Crystal & Space group & Case & Method & Remark & Result \\
\hline
AgAlGeS4 & I-4 & -2% uniaxial strain along [001] & vdW-DF-C09 & doubtful & mean electron mass 1.29 m_e \\
hexagonal Gd2O3 & - & -0.8% (11-20) biaxial strain & HSE06 & - & largest spin moment on one atom 6.844 μB \\